Relaxed structures from a DFT study of Ni on Ga's site at the Ga core of the Lomer edge dislocation in GaAs (F-43m)

They can include metastable forms and reference structures, such as a clean host or a free molecule. Learned potentials proposed many of the starting structures, and made any amorphous part.

The defect in the dipole's cell (As280Ga279Ni, charge +2, net moment 1 μB), relaxed in r2SCAN:
560
Lattice="19.9079 -20.1493 -2.0116 19.9108 20.1493 1.9971 0 0 16.0337" pbc="T T T"
Ga 19.949 -18.005 -0.008
As 22.046 -16.569 -0.011
As 18.072 -16.511 -0.009
Ga 20.443 -12.252 -0.009
Ga 24.436 -12.288 -0.01
Ga 16.545 -12.139 -0.007
Ga 12.632 -11.982 -0.006
As 26.512 -10.886 -0.011
As 18.532 -10.754 -0.007
As 22.455 -10.816 -0.01
As 10.615 -10.676 -0.006
As 14.633 -10.672 -0.008
Ga 8.635 -6.653 -0.017
Ga 12.592 -6.651 -0.018
Ga 16.507 -6.568 -0.007
Ga 20.37 -6.477 -0.011
Ga 24.378 -6.47 -0.011
Ga 28.468 -6.379 -0.011
Ga 32.583 -6.379 -0.012
As 10.612 -5.271 -0.02
As 6.726 -5.223 0.008
As 14.503 -5.222 0.004
As 18.351 -5.032 -0.009
As 22.315 -5.026 -0.009
As 26.355 -4.975 -0.01
As 34.695 -4.976 -0.012
As 30.525 -4.856 -0.01
Ga 9.403 -1.236 0.033
Ga 11.826 -1.234 0.035
Ga 5.549 -0.821 0.009
Ga 15.68 -0.819 0.003
Ga 1.539 -0.743 0.001
Ga 19.691 -0.742 -0.007
Ga 23.727 -0.699 -0.009
Ga 37.323 -0.699 -0.014
Ga 27.819 -0.622 -0.011
Ga 33.232 -0.622 -0.013
As 19.548 -19.401 1.998
Ga 18.291 -15.095 1.996
Ga 22.259 -15.145 1.994
As 20.33 -13.675 1.994
As 24.351 -13.747 1.991
As 16.474 -13.515 1.997
Ga 18.535 -9.362 1.997
Ga 22.459 -9.37 1.994
Ga 26.502 -9.395 1.993
Ga 10.615 -9.336 1.995
Ga 14.624 -9.318 1.987
As 8.623 -8 1.993
As 12.607 -7.999 1.993
As 16.579 -7.93 1.998
As 20.472 -7.9 1.995
As 24.464 -7.93 1.994
As 28.511 -7.877 1.993
Ga 10.616 -4.022 2.046
Ga 6.825 -3.856 2.012
Ga 14.405 -3.856 2.009
Ga 18.172 -3.626 1.999
Ga 22.136 -3.597 1.996
Ga 26.223 -3.52 1.994
Ga 34.827 -3.521 1.992
Ga 30.526 -3.362 1.993
As 8.785 -2.518 2.011
As 12.444 -2.518 2.012
As 5.106 -2.21 2.007
As 16.122 -2.209 2.002
As 20.054 -2.145 1.997
As 24.061 -2.117 1.995
As 36.988 -2.117 1.991
As 28.224 -2.023 1.994
As 32.826 -2.023 1.992
Ga 8.198 1.901 2.003
Ga 13.033 1.902 2.002
Ga 4.056 2.093 2.002
Ga 17.176 2.094 1.996
Ga 21.192 2.145 1.995
Ga 25.129 2.204 1.995
Ga 35.923 2.205 1.99
Ga 28.793 2.681 1.993
Ga 32.259 2.681 1.992
As 10.616 3.103 1.999
As 6.249 3.453 1.993
As 14.982 3.453 1.992
As 19.094 3.58 1.995
As 23.068 3.638 1.995
As 26.77 3.932 1.994
As 34.282 3.933 1.992
As 30.526 4.278 1.993
Ga 8.602 7.72 2
Ga 12.631 7.72 1.999
Ga 16.705 7.861 1.999
Ga 20.699 7.897 1.996
Ga 24.596 8.01 1.993
Ga 28.51 8.167 1.992
As 10.616 9.243 2
As 14.629 9.263 1.999
As 18.686 9.331 1.999
As 22.609 9.395 1.995
As 26.508 9.476 1.992
Ga 24.633 13.581 1.995
Ga 16.764 13.679 1.998
Ga 20.771 13.672 1.995
As 18.827 15.124 1.997
As 22.79 15.116 1.996
Ga 19.945 -18 4.002
As 22.041 -16.565 4
As 18.069 -16.507 4.002
Ga 20.443 -12.253 4
Ga 24.438 -12.292 3.998
Ga 16.544 -12.135 3.998
Ga 12.632 -11.977 4.002
As 26.512 -10.887 3.998
As 18.534 -10.754 4.001
As 22.457 -10.819 3.998
As 10.615 -10.67 4.004
As 14.631 -10.665 3.996
Ga 8.622 -6.671 4.005
Ga 12.607 -6.671 4.005
Ga 16.509 -6.563 4.003
Ga 20.377 -6.479 4
Ga 24.383 -6.471 3.998
Ga 28.47 -6.379 3.997
Ga 32.581 -6.379 3.997
As 10.614 -5.373 4.025
As 6.718 -5.223 4.008
As 14.511 -5.223 4.005
As 18.363 -5.037 4.001
As 22.323 -5.028 4
As 26.359 -4.976 3.998
As 34.691 -4.976 3.996
As 30.525 -4.856 3.997
Ga 9.397 -1.23 4.018
Ga 11.834 -1.229 4.019
Ga 5.54 -0.82 4.012
Ga 15.689 -0.819 4.007
Ga 1.531 -0.741 4.01
Ga 19.7 -0.741 4.002
Ga 23.732 -0.699 4
Ga 37.318 -0.698 3.995
Ga 27.822 -0.622 3.998
Ga 33.229 -0.621 3.996
As 7.742 0.526 4.006
As 13.488 0.527 4.005
As 3.669 0.697 4.008
As 17.56 0.697 4.002
As 21.591 0.748 4.001
As 25.625 0.819 4
As 35.426 0.82 3.995
As 29.283 1.345 3.998
As 31.769 1.346 3.997
Ga 10.616 4.638 4.005
Ga 6.411 4.903 4.002
Ga 14.821 4.902 4.001
Ga 18.882 5.004 4
Ga 22.851 5.054 3.999
Ga 26.679 5.304 3.998
Ga 34.373 5.305 3.996
Ga 30.526 5.577 3.997
As 8.583 6.211 4.003
As 12.649 6.211 4.003
As 16.789 6.402 4.001
As 20.812 6.474 4
As 24.667 6.634 3.997
As 28.517 6.838 3.997
As 32.536 6.838 3.996
Ga 10.617 10.748 4.004
Ga 14.64 10.754 4.003
Ga 18.683 10.778 4.002
Ga 22.606 10.787 3.999
Ga 26.516 10.83 3.987
As 16.677 12.218 4.002
As 20.669 12.248 4
As 24.562 12.219 4
As 12.63 12.273 4.004
Ga 22.968 16.523 4.004
Ga 19.006 16.553 4.003
As 21.087 18.003 4.002
As 19.549 -19.401 6.006
Ga 18.288 -15.09 6.006
Ga 22.258 -15.144 6.006
As 20.329 -13.673 6.005
As 24.35 -13.746 6.005
As 16.47 -13.507 6.007
Ga 18.538 -9.361 6.005
Ga 22.462 -9.372 6.002
Ga 26.503 -9.396 6.002
Ga 10.615 -9.329 6.008
Ga 14.634 -9.33 6.007
As 8.604 -8.017 6.008
As 12.626 -8.016 6.008
As 16.583 -7.932 6.006
As 20.477 -7.902 6.004
As 24.467 -7.931 6.002
As 28.512 -7.877 6.001
Ga 10.615 -4.016 6.009
Ga 6.83 -3.86 6.01
Ga 14.401 -3.86 6.008
Ga 18.173 -3.625 6.005
Ga 22.139 -3.597 6.004
Ga 26.225 -3.521 6.002
Ga 34.826 -3.521 6
Ga 30.526 -3.362 6.001
As 8.784 -2.516 6.008
As 12.446 -2.517 6.009
As 5.109 -2.214 6.011
As 16.121 -2.213 6.006
As 20.057 -2.146 6.005
As 24.063 -2.117 6.004
As 36.987 -2.117 5.999
As 28.225 -2.023 6.002
As 32.825 -2.023 6
Ga 8.19 1.916 6.009
Ga 13.041 1.916 6.009
Ga 4.05 2.099 6.012
Ga 17.181 2.1 6.006
Ga 21.195 2.149 6.005
Ga 25.131 2.206 6.004
Ga 35.921 2.207 5.999
Ga 28.793 2.682 6.002
Ga 32.259 2.683 6.001
As 10.615 3.108 6.009
As 6.242 3.462 6.009
As 14.989 3.462 6.009
As 19.099 3.585 6.006
As 23.072 3.642 6.006
As 26.771 3.935 6.003
As 34.281 3.936 6.001
As 30.526 4.281 6.002
Ga 8.602 7.718 6.009
Ga 12.631 7.718 6.008
Ga 16.703 7.856 6.007
Ga 20.699 7.896 6.005
Ga 24.598 8.014 5.998
Ga 28.509 8.172 6
As 10.616 9.241 6.008
As 14.629 9.262 6.007
As 18.684 9.329 6.006
As 22.608 9.396 6.004
As 26.51 9.483 5.995
Ga 24.631 13.586 6.005
Ga 16.759 13.678 6.007
Ga 20.763 13.67 6.006
As 18.818 15.121 6.006
As 22.777 15.111 6.006
Ga 19.948 -18.003 8.01
As 22.046 -16.568 8.011
As 18.071 -16.508 8.01
Ga 20.442 -12.251 8.01
Ga 24.436 -12.287 8.008
Ga 16.543 -12.134 8.016
Ga 12.632 -11.977 8.013
As 26.512 -10.886 8.007
As 18.532 -10.752 8.011
As 22.455 -10.815 8.008
As 10.615 -10.67 8.012
As 14.63 -10.665 8.018
Ga 8.623 -6.671 8.01
Ga 12.607 -6.67 8.01
Ga 16.51 -6.563 8.009
Ga 20.378 -6.479 8.008
Ga 24.383 -6.471 8.007
Ga 28.47 -6.379 8.006
Ga 32.581 -6.379 8.005
As 10.615 -5.373 7.994
As 6.719 -5.223 8.012
As 14.511 -5.223 8.009
As 18.364 -5.038 8.008
As 22.323 -5.028 8.008
As 26.359 -4.976 8.006
As 34.691 -4.976 8.004
As 30.525 -4.856 8.005
Ga 9.396 -1.229 7.998
Ga 11.833 -1.231 7.999
Ga 5.54 -0.82 8.011
Ga 15.69 -0.819 8.005
Ga 1.531 -0.742 8.016
Ga 19.7 -0.741 8.008
Ga 23.733 -0.699 8.008
Ga 37.318 -0.699 8.003
Ga 27.822 -0.622 8.007
Ga 33.23 -0.621 8.005
As 7.742 0.526 8.013
As 13.488 0.526 8.012
As 3.67 0.697 8.015
As 17.561 0.697 8.009
As 21.591 0.748 8.009
As 25.625 0.818 8.008
As 35.426 0.819 8.003
As 29.283 1.345 8.006
As 31.769 1.345 8.005
Ga 10.616 4.638 8.013
Ga 6.41 4.904 8.017
Ga 14.822 4.903 8.016
Ga 18.882 5.005 8.012
Ga 22.854 5.059 8.009
Ga 26.679 5.307 8.007
Ga 34.373 5.308 8.005
Ga 30.526 5.58 8.005
As 8.583 6.212 8.015
As 12.649 6.211 8.014
As 16.79 6.402 8.015
As 20.813 6.475 8.011
As 24.671 6.642 8.007
As 28.517 6.842 8.006
As 32.535 6.843 8.005
Ga 10.617 10.748 8.013
Ga 14.639 10.754 8.012
Ga 18.68 10.776 8.011
Ga 22.603 10.788 8.008
Ga 26.507 10.818 8.006
As 16.675 12.217 8.011
As 20.664 12.246 8.009
As 24.558 12.217 8.007
As 12.629 12.272 8.012
Ga 22.968 16.523 8.009
Ga 19.003 16.552 8.01
As 21.085 18.003 8.01
As 19.554 -19.404 10.015
Ga 18.291 -15.094 10.014
Ga 22.259 -15.142 10.013
As 20.328 -13.673 10.013
As 24.349 -13.743 10.011
As 16.473 -13.514 10.016
Ga 18.534 -9.361 10.015
Ga 22.458 -9.369 10.013
Ga 26.502 -9.394 10.011
Ga 30.525 -9.401 10.01
Ga 10.615 -9.336 10.02
Ga 14.625 -9.319 10.027
As 8.622 -8 10.023
As 12.607 -8 10.022
As 16.578 -7.93 10.014
As 20.471 -7.899 10.014
As 24.464 -7.93 10.012
As 28.511 -7.876 10.01
Ga 10.614 -4.023 9.973
Ga 6.825 -3.857 10.009
Ga 14.405 -3.856 10.006
Ga 18.173 -3.626 10.01
Ga 22.136 -3.597 10.011
Ga 26.224 -3.521 10.01
Ga 34.828 -3.521 10.008
Ga 30.526 -3.362 10.009
As 8.785 -2.517 10.006
As 12.444 -2.519 10.007
As 5.107 -2.21 10.015
As 16.123 -2.209 10.01
As 20.055 -2.146 10.012
As 24.061 -2.117 10.012
As 36.989 -2.117 10.008
As 28.225 -2.024 10.011
As 32.826 -2.024 10.009
Ga 8.198 1.901 10.015
Ga 13.033 1.901 10.014
Ga 4.055 2.094 10.021
Ga 17.176 2.094 10.015
Ga 21.192 2.146 10.013
Ga 25.13 2.205 10.012
Ga 35.922 2.206 10.007
Ga 28.793 2.682 10.01
Ga 32.259 2.682 10.009
As 10.616 3.104 10.018
As 6.249 3.454 10.025
As 14.983 3.453 10.024
As 19.095 3.581 10.017
As 23.07 3.64 10.013
As 26.77 3.934 10.01
As 34.281 3.935 10.008
As 30.526 4.28 10.009
Ga 8.602 7.721 10.018
Ga 12.631 7.72 10.017
Ga 16.706 7.862 10.017
Ga 20.7 7.898 10.015
Ga 24.598 8.015 10.016
Ga 28.509 8.172 10.012
As 10.617 9.243 10.018
As 14.629 9.263 10.017
As 18.686 9.333 10.017
As 22.609 9.397 10.013
As 26.51 9.484 10.018
Ga 24.632 13.586 10.011
Ga 16.76 13.678 10.015
Ga 20.764 13.67 10.014
As 18.818 15.121 10.014
As 22.777 15.111 10.012
Ga 19.948 -18.002 12.018
As 22.044 -16.566 12.016
As 18.071 -16.51 12.018
Ga 20.442 -12.252 12.017
Ga 24.436 -12.287 12.015
Ga 16.545 -12.138 12.02
Ga 12.632 -11.982 12.021
As 26.512 -10.886 12.015
As 18.532 -10.754 12.018
As 22.455 -10.816 12.015
As 10.615 -10.676 12.022
As 14.632 -10.672 12.022
Ga 8.637 -6.653 12.033
Ga 12.593 -6.653 12.031
Ga 16.508 -6.568 12.02
Ga 20.37 -6.477 12.019
Ga 24.378 -6.469 12.016
Ga 28.468 -6.379 12.015
Ga 32.583 -6.379 12.014
As 10.615 -5.273 12.039
As 6.726 -5.223 12.013
As 14.504 -5.223 12.01
As 18.35 -5.032 12.018
As 22.315 -5.026 12.017
As 26.355 -4.975 12.015
As 34.695 -4.976 12.013
As 30.525 -4.856 12.013
Ga 9.403 -1.237 11.985
Ga 11.827 -1.236 11.985
Ga 5.549 -0.82 12.014
Ga 15.681 -0.82 12.008
Ga 1.54 -0.742 12.023
Ga 19.692 -0.742 12.015
Ga 23.728 -0.699 12.016
Ga 37.323 -0.698 12.011
Ga 27.82 -0.622 12.015
Ga 33.232 -0.622 12.013
As 7.74 0.511 12.035
As 13.492 0.512 12.034
As 3.675 0.692 12.028
As 17.556 0.692 12.023
As 21.586 0.745 12.018
As 25.623 0.817 12.017
As 35.43 0.818 12.011
As 29.282 1.344 12.014
As 31.769 1.345 12.013
Ga 10.616 4.638 12.021
Ga 6.408 4.909 12.022
Ga 14.824 4.908 12.021
Ga 18.882 5.007 12.019
Ga 22.851 5.055 12.017
Ga 26.679 5.305 12.015
Ga 34.373 5.305 12.013
Ga 30.526 5.577 12.013
As 8.583 6.213 12.022
As 12.649 6.212 12.021
As 16.791 6.406 12.021
As 20.812 6.475 12.019
As 24.667 6.634 12.017
As 28.517 6.838 12.014
As 32.535 6.839 12.013
Ga 14.64 10.755 12.021
Ga 18.684 10.779 12.021
Ga 22.606 10.787 12.018
Ga 26.516 10.83 12.026
As 16.677 12.219 12.021
As 20.669 12.249 12.02
As 24.562 12.219 12.015
As 12.63 12.273 12.021
Ga 22.969 16.523 12.015
Ga 19.006 16.552 12.018
As 21.087 18.003 12.017
As 19.554 -19.405 14.02
Ga 18.291 -15.094 14.022
Ga 22.259 -15.143 14.021
As 20.329 -13.674 14.021
As 24.349 -13.743 14.019
As 16.474 -13.515 14.023
Ga 18.535 -9.363 14.023
Ga 22.459 -9.37 14.02
Ga 26.502 -9.395 14.019
Ga 30.525 -9.401 14.018
Ga 10.615 -9.337 14.024
Ga 14.627 -9.326 14.024
As 8.617 -8.005 14.025
As 12.612 -8.005 14.024
As 16.578 -7.931 14.023
As 20.471 -7.901 14.021
As 24.464 -7.93 14.019
As 28.511 -7.876 14.019
Ni 10.618 -4.199 14.026
Ga 6.944 -3.904 14.027
Ga 14.285 -3.903 14.023
Ga 18.099 -3.629 14.021
Ga 22.105 -3.596 14.021
Ga 26.213 -3.521 14.019
Ga 34.838 -3.522 14.017
Ga 30.526 -3.366 14.018
As 9.003 -2.618 14.027
As 12.228 -2.614 14.027
As 5.229 -2.217 14.028
As 16.001 -2.215 14.022
As 19.999 -2.151 14.021
As 24.039 -2.119 14.02
As 37.011 -2.119 14.016
As 28.218 -2.025 14.019
As 32.833 -2.025 14.017
Ga 8.19 1.912 14.026
Ga 13.041 1.913 14.025
Ga 4.054 2.099 14.028
Ga 17.178 2.099 14.022
Ga 21.192 2.147 14.021
Ga 25.129 2.205 14.02
Ga 35.923 2.206 14.015
Ga 28.793 2.681 14.018
Ga 32.259 2.681 14.017
As 10.616 3.104 14.025
As 6.244 3.462 14.026
As 14.987 3.461 14.025
As 19.096 3.583 14.023
As 23.069 3.639 14.021
As 26.77 3.933 14.018
As 34.281 3.933 14.017
As 30.526 4.279 14.017
Ga 8.602 7.721 14.026
Ga 12.631 7.72 14.025
Ga 16.705 7.862 14.024
Ga 20.699 7.897 14.023
Ga 24.596 8.01 14.021
Ga 28.51 8.167 14.019
As 10.616 9.243 14.026
As 14.629 9.263 14.025
As 18.686 9.332 14.024
As 22.609 9.395 14.021
As 26.508 9.476 14.022
Ga 24.634 13.581 14.021
Ga 16.764 13.679 14.025
Ga 20.771 13.672 14.025
As 18.827 15.123 14.023
As 22.79 15.116 14.023
As 7.738 0.511 16.017
As 13.492 0.513 16.017
As 3.675 0.691 16.028
As 17.555 0.692 16.022
As 21.585 0.745 16.023
As 25.622 0.817 16.024
As 35.429 0.818 16.018
As 29.282 1.344 16.022
As 31.769 1.344 16.021
Ga 10.616 4.638 16.029
Ga 6.408 4.908 16.031
Ga 14.824 4.908 16.029
Ga 18.882 5.006 16.027
Ga 22.851 5.054 16.025
Ga 26.679 5.303 16.023
Ga 34.373 5.304 16.021
Ga 30.526 5.575 16.022
As 8.583 6.212 16.03
As 12.649 6.212 16.029
As 16.791 6.406 16.028
As 20.812 6.475 16.026
As 24.667 6.633 16.024
As 28.516 6.835 16.023
As 32.536 6.836 16.021
Ga 14.64 10.754 16.029
Ga 18.683 10.778 16.028
Ga 22.606 10.786 16.025
Ga 26.514 10.822 16.023
As 16.678 12.218 16.028
As 20.669 12.247 16.027
As 24.563 12.218 16.024
As 12.63 12.273 16.029
Ga 23.041 16.519 16.026
Ga 19.036 16.553 16.027
As 21.143 17.998 16.026
